Simulation summary

SOGGA predicts that HfSnS4 [C2/c] has a directional harmonic mean hole mass ⟨1/m_h*⟩⁻¹ of 0.839 m₀.

PBEsol predicts that KNa₂TlBr₃Cl [#6] has an incompressibility of 20 GPa.